RhNb in P4/mmm; rev-vdW-DF2; density of electronic states g(E) within roughly 0.4 eV on either side of the Fermi level 0.864 states/eV per atom
Fe2Y2CSi2 in C2/m, Ga substitutional on Si (Ga_{Si}), substitution level 1/8; r²SCAN; density of electronic states g(E) within roughly 0.4 eV on either side of the Fermi level 0.430 states/eV per atom
Y5Ge3 in P6_3/mcm, Sb substitutional on Ge (Sb_{Ge}), substitution level 1/12; r²SCAN; density of electronic states g(E) within roughly 0.4 eV on either side of the Fermi level 0.551 states/eV per atom
TaZrHfTe6 in Cm; LDA; density of electronic states g(E) within roughly 0.4 eV on either side of the Fermi level 0.480 states/eV per atom